We ran GGA-PBEsol on In2AlSb3(010) in Imm2, #44 (d_slab = 20.3 Å) and found that its ionization potential (IP) is 4.60 eV.